First-principles data

gaseous MeCp, name: methylcyclopentadienyl radical; ωB97X-D3(BJ); zero-point energy 2.933 eV
gaseous Ir(EtCp), name: (ethylcyclopentadienyl)iridium; ωB97X-D3(BJ); zero-point energy 3.808 eV
gaseous SnH2(NMe3)⁻, doublet, in loosely held pieces, anion of: dihydrido(trimethylamine)tin; ωB97X-D3(BJ); zero-point energy 3.567 eV
gaseous NbO(OH)3⁻, doublet, anion of: trihydroxooxoniobium; ωB97X-D3(BJ); zero-point energy 1.143 eV; lowest harmonic wavenumber 112 cm-1; highest harmonic wavenumber 3925 cm-1
gaseous Ni(CO)3(NH3)⁺, doublet, cation of: amminetricarbonylnickel; ωB97X-D3(BJ); zero-point energy 1.677 eV
gaseous ZrH2F⁺, singlet, cation of: fluorodihydridozirconium; ωB97X-D3(BJ); zero-point energy 0.370 eV
gaseous Si(nPr)Cl2, name: dichloro(propyl)silicon; ωB97X-D3(BJ); zero-point energy 2.680 eV
gaseous GeOI⁻, singlet, anion of: iodooxogermanium; ωB97X-D3(BJ); zero-point energy 0.078 eV
gaseous Fe(CO)3(PH3), name: tricarbonyl(phosphine)iron; ωB97X-D3(BJ) (remark: a ground state's spin is unsure); zero-point energy 1.397 eV
gaseous LaBr3⁺, doublet, cation of: lanthanum tribromide; ωB97X-D3(BJ); zero-point energy 0.057 eV
gaseous Rh(NMe2)2⁻, singlet, anion of: bis(dimethylamido)rhodium; ωB97X-D3(BJ) (remark: a ground state's spin is unsure); zero-point energy 4.382 eV
gaseous Rh(OAc)3⁻, doublet, anion of: tris(acetato)rhodium; ωB97X-D3(BJ); zero-point energy 4.198 eV
gaseous CoOCl⁺, quartet, cation of: chlorooxocobalt; ωB97X-D3(BJ) (remark: a ground state's spin is unsure); zero-point energy 0.098 eV
gaseous PtBr2(CO), name: dibromo(carbonyl)platinum; ωB97X-D3(BJ); zero-point energy 0.276 eV; lowest harmonic wavenumber 44 cm-1; highest harmonic wavenumber 2241 cm-1
gaseous Si(O)H, name: hydridooxosilicon; ωB97X-D3(BJ); zero-point energy 0.238 eV
gaseous SiF3(OSiH3)⁺, doublet, cation of: trifluoro(siloxy)silane; ωB97X-D3(BJ); zero-point energy 0.970 eV
gaseous MoOCl(OtBu), name: (tert-butoxo)chlorooxomolybdenum; ωB97X-D3(BJ); zero-point energy 3.552 eV
gaseous MoFCl3, name: trichlorofluoromolybdenum; ωB97X-D3(BJ); zero-point energy 0.161 eV; lowest harmonic wavenumber 92 cm-1; highest harmonic wavenumber 704 cm-1
gaseous InCl2(NH3), name: amminedichloroindium; ωB97X-D3(BJ); zero-point energy 1.096 eV; lowest harmonic wavenumber 84 cm-1; highest harmonic wavenumber 3626 cm-1
gaseous Nb(NtBu)(NEt2)2⁻, singlet, anion of: (tert-butylimido)bis(diethylamido)niobium; ωB97X-D3(BJ); zero-point energy 10.966 eV
gaseous In(MeCp)Me⁺, singlet, cation of: methyl(methylcyclopentadienyl)indium; ωB97X-D3(BJ); zero-point energy 4.048 eV
gaseous ZnCl2(PMe3)⁺, doublet, in loosely held pieces, cation of: dichloro(trimethylphosphine)zinc; ωB97X-D3(BJ); zero-point energy 3.161 eV
gaseous AuCl(N2)⁻, doublet, in loosely held pieces, anion of: chloro(dinitrogen)gold; ωB97X-D3(BJ); zero-point energy 0.182 eV
gaseous Ge(dmamp)2⁻, doublet, rearranged, anion of: bis(1-dimethylamino-2-methyl-2-propoxo)germanium; ωB97X-D3(BJ) (remark: the ion is at best metastable); zero-point energy 10.860 eV
gaseous MoOCl(OtBu)⁻, doublet, anion of: (tert-butoxo)chlorooxomolybdenum; ωB97X-D3(BJ); zero-point energy 3.517 eV
gaseous IrF⁺, quartet, cation of: iridium monofluoride; ωB97X-D3(BJ); zero-point energy 0.043 eV; harmonic wavenumber 701 cm-1
gaseous Ru(cod)(CO)3, name: tricarbonyl(1,5-cyclooctadiene)ruthenium; ωB97X-D3(BJ); zero-point energy 5.736 eV
gaseous AlO(OH), name: hydroxooxoaluminium; ωB97X-D3(BJ); zero-point energy 0.427 eV
gaseous InHBr2⁺, doublet, cation of: dibromohydridoindium; ωB97X-D3(BJ); zero-point energy 0.211 eV
gaseous HfCpCl⁻, doublet, anion of: chloro(cyclopentadienyl)hafnium; ωB97X-D3(BJ); zero-point energy 2.270 eV
gaseous CCl2BrI⁺, doublet, cation of: bromodichloroiodomethane; ωB97X-D3(BJ) (remark: the ion is at best metastable); zero-point energy 0.229 eV; lowest harmonic wavenumber 148 cm-1; highest harmonic wavenumber 909 cm-1
gaseous Hacac⁺, doublet, cation of: acetylacetone (enol); ωB97X-D3(BJ); zero-point energy 3.282 eV